With LDA (VWN), we obtain for CaPPd2Sb (space group I4mm, No. 107) a density of states within about 0.2 eV of the Fermi level of 0.381 states/eV per atom. With HSE06, we obtain for BiYZr (space group P4/nmm, No. 129) a density of states within about 0.2 eV of the Fermi level of 0.672 states/eV per atom, a shear modulus (Hill average) of 38.47 GPa, a Young's modulus (Hill average) of 99.58 GPa, an elastic constant C11 of 105.2 GPa, an elastic constant C12 of 73.29 GPa and an elastic constant C13 of 54.84 GPa.